Computed values

r2SCAN+SOC run on rhombohedral MgScPd₄Sn₂ (R-3m, #166), neutral magnesium-on-scandium antisite, 32-atom cell finished: electronic density of states near the Fermi level (within about 0.4 eV) = 0.389 states/eV per atom
r²SCAN run on cubic TiPd₂In (Fm-3m, #225), palladium-site cobalt, 1 in 16 finished: electronic density of states near the Fermi level (within about 0.4 eV) = 0.693 states/eV per atom, degree of spin polarisation around EF = -0.27 %, total magnetic moment per cell = 0.805 μ_B, maximum local spin moment = 1.723 μ_B
HSE run on monoclinic K₄Si₂As₃P (Cm, #8) finished: theoretical E_gap = 1.78 eV
r2SCAN+rVV10 run on tetragonal La₂CoPdC (P4/mmm, #123), palladium-site silver, 1 in 6 finished: electronic density of states near the Fermi level (within about 0.4 eV) = 0.510 states/eV per atom
GGA-PBEsol run on L12 PtNi₃ (Pm-3m, #221), nickel-site gallium, 1 in 24 finished: energy of substitution = -1.20 eV
DFT-LDA run on orthorhombic MgB₄ (Pnma, #62), (001) facet, 11.1 Å film (remark: doubtful) finished: electron work function = 3.92 eV
PET-MAD-S 1.6 (machine-learned potential) run on orthorhombic CuHgSI (Pna2₁, #33) finished: ΔHf = -0.36 eV per atom
DFT-LDA run on Ca6Pt5Au (Immm), neutral Ca vacancy (next to 2 Au, 6 Ca and 6 Pt), 24-atom cell finished: electronic density of states near the Fermi level (within about 0.4 eV) = 0.321 states/eV per atom
r²SCAN run on ilmenite ZnSnO₃, zinc-site iron, 1 in 8 (remark: doubtful) finished: energy of substitution = 0.77 eV
r2SCAN+rVV10 run on Y4FeZn3 (P4/mmm), neutral Zn-on-Y antisite (8-fold site), 32-atom cell (remark: doubtful: this method may have relaxed the cell to another structure than the given one) finished: electronic density of states near the Fermi level (within about 0.4 eV) = 0.667 states/eV per atom, degree of spin polarisation around EF = -7.76 %, total magnetic moment per cell = 9.678 μ_B, maximum local spin moment = 3.124 μ_B
r2SCAN+SOC run on AuCu3-type YPd₃, (111) facet, 7.0 Å film finished: electron work function = 4.07 eV
HSE run on orthorhombic AgSbS (Pnma, #62), (100) facet, 6.2 Å film finished: electron affinity = 4.19 eV